We ran DFT-PBEsol on hexagonal Ti₃V₂Ge₃ (titanium vanadium germanide) [P6₃/mcm, hexagonal] and found that its elastic shear modulus is 70 GPa and its Young's modulus E is 183 GPa.
We ran DFT-r2SCAN on Cr3FeAs4 [P2/m] and found that its elastic shear modulus is 57 GPa and its Young's modulus E is 144 GPa.
When Sc4Pb2O [I4/mmm] is calculated with DFT-r2SCAN, the elastic shear modulus is 40 GPa and the Young's modulus E is 103 GPa.
We ran DFT-r2SCAN on cubic intermetallic Zr₄MoZn₃ [Im3̄m, cubic] and found that its elastic shear modulus is 44 GPa and its Young's modulus E is 118 GPa.
We ran DFT-r2SCAN on phi-AgIn₂ and found that its elastic shear modulus is 19 GPa and its Young's modulus E is 51 GPa.
When rhombohedral GaGeSe [R3̄m, rhombohedral] is calculated with r²SCAN+rVV10, the elastic shear modulus is 24 GPa and the Young's modulus E is 60 GPa.
We ran r²SCAN+rVV10 on hexagonal CaIn₂P₂ (calcium indium phosphide) [P6₃/mmc, hexagonal] and found that its elastic shear modulus is 40 GPa and its Young's modulus E is 99 GPa.
We ran DFT-r2SCAN on cubic Nb₆SnSb (niobium tin antimonide) [Pm3̄, cubic] and found that its elastic shear modulus is 64 GPa and its Young's modulus E is 170 GPa.